First-principles data

According to ωB97M-V/SMD//B3LYP-D4, the aqueous cleavage of the Si-C bond of Si(OH)3-CH(SiH3)2 (a cluster model of SiC or SiCO) by water (3 further explicit waters, in pure water, associative path) (remark: this method missed its lab check) has a gas-phase electronic contribution to ΔG‡ at 25 °C of 146.5 kJ/mol, a continuum solvation correction ΔΔG_solv to the free-energy barrier at 25 °C of -42.4 kJ/mol, a zero-point component ΔE_ZPE of the Gibbs activation energy at 25 °C of 3.9 kJ/mol, a thermal enthalpy contribution to ΔG‡ at 25 °C of -1.7 kJ/mol and a contribution of the entropy of activation to ΔG‡ at 25 °C (−TΔS‡) of 46.6 kJ/mol. According to r2SCAN + harmonic transition-state theory, N_i diffusion in TiSi [Pnma, No. 62] (along [010], where transport is fastest, 1 bar N2 atmosphere, treated as an ideal dilute solution without compound formation) (remark: not checked against measurements) has a log10 permeability in atoms/(m·s) at 100 °C of -2.5, a log10 permeability in atoms/(m·s) at 400 °C of 6.6 and a log10 permeability in atoms/(m·s) at 800 °C of 10.9. According to HSE06, interstitial H near the interface of HfO2/SiO2 on Si(001) (0.7 Å into the Si from interface 1, the upper (001) face of Si against SiO2, bonded to 2 Si at charge +1, bonded to 1 Si at charge -1) (remark: one site in one model; this method missed its lab check; includes rebonding) has an offset ΔQ of the potential energy minima in the configuration coordinate diagram, +1/-1 of 5.5 amu^½ Å. At the rev-vdW-DF2//r2SCAN+rVV10 level, Br/Si(100), coverage 8.5 Br nm⁻², adsorbed on the clean p(2×2) buckled-dimer reconstruction (surface unit cell of 1.18 nm²) (remark: a rebuilt layer, which a real surface needn't reach; r2SCAN+rVV10 missed its lab check on level shifts) shows a ΔV_vac relative to the unmodified surface, referenced to the bulk-like potential in the slab interior of 0.46 eV. According to r2SCAN+rVV10, one He atom in amorphous SiBCN containing 8 atomic percent hydrogen (modeled as Si28B24N54C8H10) (most favorable site in one cell, center to nearest glass atom 3.25 Å before insertion, shortest contact after insertion 3.25 Å for He–N) (remark: not checked against measurements; the glass is a bond-switching model) has an E_sol (vs. free gas, < 0 if bound) of -0.04 eV and a zero-point correction to the dissolution energy of 0.02 eV. According to HSE06, a H interstitial defect next to substitutional B on the Si site in zircon-type HfSiO4 (most stable geometry for each charge state) (remark: the pair may not be bound; not checked against measurements) has an Ω_rel for q = -2 with EF at the valence-band maximum of 3.4 Å^3, a ΔV_rel (q = -2, EF = EC) of -4.5 Å^3, a formation energy shift per percent of tensile biaxial (001) strain, q = -2, at EF = EV of -11 meV/%, a rate of change of the formation energy with uniaxial-stress tensile strain along [100], q = -2, Fermi energy at the valence band edge, lowest value over orientations of -36 meV/% and a strain coefficient of the formation energy (tension positive) for uniaxial loading along [100] with free lateral relaxation, most positive over orientations, charge -2, Fermi level at EV of 25 meV/%. According to r2SCAN ΔSCF on r2SCAN+rVV10 geometries, a surface O atom (bonded to 3 Al, and to Zr of the adsorbate; level with the adsorbate-free surface's top heavy atom) beside intact adsorbed ZrCp(NMe2)3 on pristine (0001) facet of α-phase Al2O3 (surface coverage 0.73 nm⁻²) (remark: its lab check passed, but had no case like this; partly dissociated, with a bond stretched by over 18%; at best metastable, as a reacted form is lower) has an O 1s core ionization energy (relative to the vacuum level of the surface with no adsorbate, calibrated using one experimental peak) of 536.05 eV, an O 1s core-level shift with respect to the substrate line of 0.72 eV, an O 1s CLS in the initial-state approximation, relative to the substrate peak of 0.96 eV and a screening component of the substrate-referenced oxygen 1s binding-energy shift of -0.24 eV. According to r2SCAN+rVV10, the reaction Mg(C5H5)2(g) → MgC5H5* + C5H5* (dissociative adsorption; MgC5H5 goes to the P atom and C5H5 to the Ga atom) at two bonded surface atoms (bare Ga and bare P) on clean (110) face of GaP (surface cell area 1.25 nm²) has a r(Mg-P), bond formed, in the product geometry of 2.57 Å and a r(C-Ga), bond formed, in the product geometry of 2.05 Å. According to transition-state theory on RPBE with r2SCAN+rVV10's prefactor, a single Au adatom at an A step (with a square microfacet) of Cu(111) (remark: the same calculation in r2SCAN+rVV10 missed its lab check on barriers) has a hopping rate per path along the step edge, at its foot, at 25 °C of 1.4e+08 s⁻¹, a hopping rate per path along the step edge, at its foot, at 100 °C of 9.5e+08 s⁻¹, a hopping rate per path along the step edge, at its foot, at 250 °C of 8.7e+09 s⁻¹ and a hopping rate per path along the step edge, at its foot, at 400 °C of 3e+10 s⁻¹. At the ωB97X-D3(BJ) level, the gas-phase reaction CoCp(CO)2 + Si(CH3)(OSiH3)3 → Co(CH3)(CO)2 + Si(OSiH3)3(cyclo[CHCHCHCHCH]) (second reactant: a molecular model of a methyl; surface modeled: a low-k organosilicate) shows an entropy of the singlet transition state for step 1 of 2 relative to the separated reactants at 298 K and 1 bar of -218.7 J/(mol K) and a ZPE(TS) − ΣZPE(separated reactants) for step 1 of 2 on the singlet path of 2.5 kJ/mol. According to ωB97M-V with measured sublimation enthalpies, the reaction Ru(PhEt)(chd)(g) → Ru(s) + PhEt(g) + C6H6(g) + H2(g) (PhEt: ethylbenzene, chd: 1,3-cyclohexadiene) (remark: this method missed its lab check) has a ΔrH(298 K) of -1.36 eV. According to r2SCAN+rVV10, SiMe3Cl adsorbed on bare RuAl(110) (coverage 1.00 per nm², intact) (remark: at best metastable, as a reacted form is lower in r2SCAN+rVV10) has a shortest Cl_ads–Ru_surf bond distance of 2.57 Å, a largest-magnitude change in Si-Cl bond length on adsorption (signed) of 0.044 Å and a largest-magnitude change in C-H bond length on adsorption (signed) of 0.020 Å. At the DD-RSH-CAM level, an Ar interstitial defect in InP (remark: a lower state may be missing; this method missed its lab check) shows an only stable charge state of 0.00 e. At the r2SCAN on PBEsol geometries level, silicon atoms randomly occupying titanium lattice sites in TiN [Fm-3m, No. 225] (concentration 6% on the titanium sublattice, 2.9 per 100 sites overall) shows an electronic density of states at the Fermi energy, N(EF) of 0.38 states/(eV atom). According to r2SCAN+rVV10, a full inhibitor layer of benzenethiol (bound by PhSH → C6H5* + S* + ½ H2) on bare W(110) (1.48 nm² cell, 2.0 molecules per nm²) (remark: the first product reacted further; this form may be reached only by further steps) has a diameter of the largest gap after removing the most weakly bound molecule of 4.1 Å, a surface coverage θ from the molecules' van der Waals radii of 0.86, a maximum pinhole diameter of 2.5 Å and an average height of each molecule's highest atom above the surface of 2.9 Å. At the LAK on r2SCAN geometries level, an In atom (bonded to 5 O; 3.96 Å from the defect) at interstitial H (charge +1; as a hydroxyl; nearest metals Zn at 2.4 Å, Zn at 2.4 Å, In at 2.7 Å, In at 2.7 Å and In at 2.7 Å) in amorphous InGaZnO4 of low density (5.24 g/cm³) (remark: such values missed their lab check, which had only other elements; a learned potential made the glass) shows a ¹¹⁵In NMR quadrupolar coupling parameter C_Q of 265 MHz. According to rev-vdW-DF2, the dissociation of MoO2I2* into MoOI2* and O* on Si-terminated hexagonal MoSi2(10-11) (remark: this method missed its lab check; it probably has a faster way to split) has a transition-state energy relative to the adsorbed reactant of 0.69 eV and a transition-state energy relative to the gas-phase reactant of -2.92 eV. At the ωB97X-D3(BJ) level, gaseous nOctSH (name: 1-octanethiol) shows a length of the shortest C-H bond of 1.100 Å, a max. C-H bond distance of 1.105 Å, a bonded C–C distance of 1.528 Å, a bond length r(C-S) of 1.813 Å and a bond length r(S-H) of 1.343 Å. At the GGA-PBEsol level, the band of the Mo-O stretch of O bonded to Mo (one mode per cell) at the reacting site after the step O-H* + MoOCl4 → O-MoOCl3* + HCl on α-cristobalite SiO2(101) with a single-silanol density of 4.9 nm⁻² (1.6 nm² supercell) (remark: the product may have lower forms) shows a mean internuclear distance r of the bonds taking part in the stretch of 1.658 Å. At the BEEF-vdW on rescaled rev-vdW-DF2 geometries level, the Si-terminated IrSi(011) slab with one F atom substituted for Si in its uppermost atomic plane (fluorine atom shifts off its nominal site on relaxing, crystal axes b < a < c) (remark: the same calculation in rev-vdW-DF2 missed its lab check on pure metals; metastable, as a structure with a displaced host atom lies lower) shows a formation energy of substitutional F on the Si site relative to HF(g) − 1/2 H2(g) and Si(s) of 2.31 eV and a segregation energy E_seg with respect to the same type of site at a depth of 4.5 Å (negative if this site is favoured) of -1.93 eV. At the r²SCAN level, Si on Zr's site next to interstitial F in monoclinic ZrO2 [P21/c] (charge -1, atom: F with 1 Si at 1.54 Å, part of the defect) shows a F Bader charge q (ground state) of -0.87 e. At the r2SCAN+rVV10//rev-vdW-DF2 level, the reaction Al(C2H5)Cl* → Al(C2H5)* + Cl* on Al/Rh-terminated RhAl(110) (remark: the same calculation in rev-vdW-DF2 missed its lab check) shows a transition-state energy relative to the adsorbed reactant of 0.04 eV. At the r²SCAN level, an O atom (bonded to 4 In at 2.18 to 2.31 Å) (the higher in coupling of 2 such) in amorphous In-Ga oxide (In:Ga = 3:1) (defect-free, quenched sample 2) (remark: such values missed their lab check; a learned potential made the glass) shows an oxygen-17 quadrupolar coupling C_Q of -2.61 MHz and a quadrupole asymmetry parameter η of 0.40. At the r²SCAN level, substitutional Nb on the Mo site next to substitutional N on the S site in 2H-MoS2 (2H polytype, at the measured lattice, charge 0, Cs symmetry, local vibrational mode: the 3rd highest of 4) shows a proportion of the vibrational mode's kinetic energy localised on the nitrogen of the defect of 0.93, a kinetic energy fraction of the mode localized on the larger contributor of the 2 Mo neighbors at 1.99 Å from the defect N of 0.02, a mode KE fraction on one Mo at 1.99 Å from defect N (lower of 2 values) of 0.02 and an angle of the mode eigenvector to the crystallographic c axis at the defect's nitrogen atom of 90 degrees. At the HSE06 level, O on C's site next to P on Si's site in 4H-SiC [P63mc] (in its lowest form at each charge) (remark: not checked against measurements) shows an Ω_rel for q = +1 with EF at the valence-band maximum of 0.5 Å^3, a ΔV_rel (q = +1, EF = EC) of 0.9 Å^3, a formation energy shift per percent of tensile biaxial (001) strain, q = +1, at EF = EV of -114 meV/%, a rate of change of the formation energy with uniaxial-stress tensile strain along [100], q = +1, Fermi energy at the valence band edge, lowest value over orientations of -101 meV/% and a strain coefficient of the formation energy (tension positive) for uniaxial loading along [100] with free lateral relaxation, most positive over orientations, charge +1, Fermi level at EV of 67 meV/%. At the ωB97X-D3(BJ) level, gaseous AlMe(OiPr)⁺ (singlet, cation of: isopropoxo(methyl)aluminium) shows a zero-point energy of 3.689 eV. At the rev-vdW-DF2 level, In vacancy in freestanding monolayer InSe shows a most stable charge state for EF at midgap of -1 e. At the HSE06 on r2SCAN geometries level, the 36 In atoms in amorphous indium gallium oxide with an atomic In:Ga ratio of 1:1 (defect-free, melt-quenched sample 3) (remark: such values missed their lab check, which had only other elements; a learned potential made the glass) shows an absolute indium-115 quadrupolar coupling C_Q averaged over all indium atoms of 223 MHz, an average absolute ¹¹⁵In NQCC (C_Q) across the 15 sites bonded to 5 O atoms of 273 MHz and an average absolute ¹¹⁵In NQCC (C_Q) across the 21 sites bonded to 6 O atoms of 188 MHz. At the transition-state theory with Eckart tunneling on PBE0-D3(BJ)//ωB97X-D3(BJ) level, the gas-phase ligand exchange In(CH3)3 + SiH(CH3)3 → InH(CH3)2 + Si(CH3)4 (remark: not checked against measurements) shows a log10 rate constant (cm3 molecule-1 s-1, 100 °C, high-P limit) of -33.5, a log10 rate constant (cm3 molecule-1 s-1, 200 °C, high-P limit) of -29.7, a log10 rate constant (cm3 molecule-1 s-1, 300 °C, high-P limit) of -27.3 and a log10 rate constant (cm3 molecule-1 s-1, 400 °C, high-P limit) of -25.5. According to r2SCAN+rVV10, Mg-alloyed CaTiO3 perovskite with 1 Mg on the Ca sublattice per 8 formula units (stress-free, space group Pm) (remark: not checked against measurements) has a mean distance between calcium and its coordinating neighbours of 2.443 Å, a shortest bond distance involving calcium of 2.286 Å, a CN_eff(Ca) of 7.6, a largest deviation of Ca from its ideal lattice site of 0.29 Å, a mean distance between magnesium and its coordinating neighbours of 2.123 Å and a shortest bond distance involving magnesium of 2.029 Å. According to ωB97M-V/C-PCM//B3LYP-D4, Ge–Si bond cleavage in GeH(GeH3)2-SiH3 (a cluster model of SiGe) by OH⁻ in aqueous solution (direct mechanism with no adduct intermediate, 3 additional explicit waters, etchant concentration 1 mol/L) (remark: this method missed its lab check) has a Gibbs energy change ΔG for forming the prereaction complex from the separated reactants at 25 °C of 44.4 kJ/mol, a G(intermediate) − G(separated reactants) at 25 °C (bond broken, new group on the center) of 109.9 kJ/mol, a TS2 free energy referenced to the free reactants (H-transfer step, T = 25 °C) of 120.7 kJ/mol and a relative free energy of the product complex (PC) at 25 °C, with the sum of the isolated reactants set to zero of 33.1 kJ/mol. At the LDA level, polar orthorhombic (Pca21) ZrO2 with Ga on 3.12% of the cation sites and Nb on 3.12% of the cation sites (stress-free, one quasi-random Zr30GaNbO64 cell, uniform polarization reversal through the tetragonal structure) (remark: the same calculation in r2SCAN+rVV10 missed its lab check; real films switch at far lower fields) shows an intrinsic Ec from the steepest slope of the path (forward) of 7.9 MV/cm and an intrinsic Ec from the steepest slope of the path (backward) of 8.5 MV/cm.